Q: What does r2SCAN+rVV10 give for monoclinic Rb2CaCd2S4 in #12?
A: The conduction-band effective mass along b is 0.28 m0, the m_e*[100] is 0.29 m0 and the out-of-plane (⊥ ab) electron effective mass m* is 0.38 m0.

Q: What does r2SCAN+rVV10 give for C7H8ClNOZn in P212121?
A: The conduction-band effective mass along b is 3.4 m0, the m_e*[100] is 3.6 m0 and the electron mass parallel to the c-axis is 5.2 m0.

Q: What does r2SCAN+rVV10 give for Na4BiH in C2/m?
A: The electron effective mass at 18° from the a axis is 0.29 m0, the conduction-band effective mass along b is 0.37 m0 and the electron effective mass at 18° from the normal to the ab plane is 1.0 m0.

Task: estimate the r²SCAN result for w-BAs.
Answer: electron eff. mass (ab plane) 0.23 m0 and electron mass parallel to the c-axis 1.2 m0

Q: What does r²SCAN give for rhombohedral Fr2NaAlF6 in #166?
A: The electron eff. mass (ab plane) is 0.42 m0 and the electron mass parallel to the c-axis is 0.40 m0.

Q: What does r2SCAN+rVV10 give for trigonal HfP2O6F2 in #164?
A: The electron eff. mass (ab plane) is 0.70 m0 and the electron mass parallel to the c-axis is 9.0 m0.

Q: What does r²SCAN give for trigonal SrRuVO6 in #143?
A: The electron eff. mass (ab plane) is 18 m0.

Q: What does r2SCAN+U+rVV10 give for monoclinic TlYCrCl6 in #5?
A: The electron m* at 7° relative to [101] is 3.4 m0 and the conduction-band effective mass along b is 16 m0.

Task: estimate the r2SCAN+rVV10 result for orthorhombic Rb2PtP2 in #63.
Answer: m_e*[100] 0.53 m0, electron mass parallel to the c-axis 1.5 m0 and conduction-band effective mass along b 1.9 m0

Q: What does r²SCAN give for melilite-type Gd2Be2GeO7?
A: The electron mass parallel to the c-axis is 38 m0.

Q: What does r2SCAN+rVV10 give for triclinic C5H22B11NSn in #2?
A: The electron effective mass at 11° from the a axis is 3.2 m0, the effective electron mass at 19° to the b* axis is 11 m0 and the electron effective mass at 20° from the c axis is 19 m0.

Q: What does r2SCAN+U give for orthorhombic CsMoF6 in #71?
A: The conduction-band effective mass along b is 34 m0 and the m_e*[100] is 35 m0.